Computed values

formula, space group, system, theory, remark, result
orthorhombic AgIn2SbTe2, "Cmc2_1, no. 36", "point defect Mg_{In}, in the growth that favours it most", r²SCAN+rVV10 with HSE06 band edges, -, formation energy with Fermi level in mid gap 0.46 eV
MgGe2O5, C2/c, "(100) surface, ending in O over O and MgGe2O, from the bulk band edges", HSE06 hybrid DFT, -, ionization energy 8.41 eV
kiddcreekite Cu6SnWS8, -, point defect Sn_{W}, r²SCAN with HSE06 band edges, further charges may be stable, unpaired electrons (charge -1) 1; unpaired electrons (charge -2) 0.00
hexagonal GaTe, P63/mmc, Br on Te's site, HSE06 hybrid DFT, -, transition level above valence band (+1/-1) 0.74 eV; transition level below conduction band (+1/-1) 0.15 eV
cubic Ba4CaB3N6, "Im-3m, no. 229", "(100) surface, terminated by a half layer of Ba, with N beneath", r2SCAN meta-GGA, -, work function 2.44 eV
double perovskite Sr2DyNbO6, -, "neutral point defect V_{Nb}, Nb-rich", r2SCAN meta-GGA, -, unrelaxed formation energy 19.20 eV; change of net moment without 4f moments 1 μB
orthorhombic Y2Se2S, "Immm, no. 71", "(010) surface, Y2Se2S-terminated, with Y2Se2S beneath, from the bulk band edges", HSE06 hybrid DFT, -, ionization energy 5.79 eV
wurtz-stannite Li2CdSnS4, -, "point defect N_{S}, site 2a at 0 0.68 0.63, in the growth that favours it most", r²SCAN with HSE06 band edges, -, formation energy with Fermi level at valence band top (charge +3) 2.41 eV; formation energy with Fermi level at valence band top (charge +2) 2.58 eV; formation energy with Fermi level at valence band top (charge 0) 3.45 eV; formation energy with Fermi level at valence band top (charge -1) 4.85 eV
AgGaSiS4, I-4, "Ga on Ag's site, in the growth that favours it most", r²SCAN with HSE06 band edges, -, formation energy with Fermi level in mid gap 1.69 eV
TaVO4, P21/c, "(11-1) surface, ending in O over TaVO2", r²SCAN+U, -, outer atoms move out from slab middle (O) -0.02 Å
NiCu3, Pm-3m, "(110) surface, ending in half a plane of NiCu over 2 Cu", r2SCAN meta-GGA, -, work function 4.47 eV
Ba(NO3)Cl, Pnma, La on Ba's site, r²SCAN with HSE06 band edges, -, transition level above valence band (0/-1) 4.18 eV; transition level below conduction band (0/-1) 0.72 eV